## CaMg2P2 in P-3m1, No. 164, [0001] axis strained uniaxially by -1.2%
B3PW91 results
computed minimum direct energy gap: 3.578 eV
strain energy: 0.991 meV/atom
axial stress under uniaxial loading (tensile positive): -1.138 GPa